With rev-vdW-DF2, we obtain for ring adsorbate cyclo[CCHCHCHCHCH] on TiSi2 (C54)(131) (Si/Ti-terminated, a < b < c) a nearest surface Si distance from adsorbate C of 1.90 Å, a nearest surface Ti distance from adsorbate C of 2.28 Å and a max. C-C bond length (adsorbate) of 1.44 Å.

Calculations on solid vanadium 2,4-pentanedionate (V(C5H7O2)3) (molecular crystal, space group P21/c) with rev-vdW-DF2 yield a crystal density of 1.424 g cm⁻³ and a lattice constant along the unique axis of 13.332 Å.

Calculations on the product-side complex on the gas-phase ligand-exchange pathway from WH3F3 + SiH4 to WH4F2 + SiH3F (spin-zero state) with ωB97X-D3(BJ) yield a Si-F bond distance (bond that forms during the reaction) of 1.66 Å and a Mayer bond order of the new Si–F bond made by the reaction of 0.85.

Calculations on the reaction B-O-H* + TiCl4 → B-O-TiCl3* + HCl (next cycle's ligand exchange; following O-H* + BCl3 → O-BCl2* + HCl and then O-BCl2* + H2O → O-BCl(OH)* + HCl and then O-BCl(OH)* + H2O → O-B(OH)2* + HCl; the grafted B is bonded to one O of the surface) on α-cristobalite SiO2(101) with a single-silanol density of 4.9 nm⁻² (1.63 nm² supercell) with HSE06-D3(BJ)//r2SCAN+rVV10 yield a slab ε_LUMO referenced to the vacuum level (after the step, any evolved gas removed) of -4.06 eV.